DFT results

formula & space group & functional & calculated E$_{gap}$ [eV] \\
\hline
TcC$_4$H$_6$S$_4$ & C2/m & HSE06 hybrid DFT & 2.34 \\
V$_2$O$_{11}$Se$_2$ & C2/c & HSE06 hybrid DFT & 3.74 \\
In$_3$RhY$_3$Ge$_2$ & P-62m & r2SCAN meta-GGA & 0.00 \\
AmFe$_2$BaO$_5$ & P4/mmm & HSE06 hybrid DFT & 0.20 \\